Simulation summary

intermetallic VTaRh6 in P4/mmm; DFT-PBEsol; mean atomic volume: 13.7 Å³/atom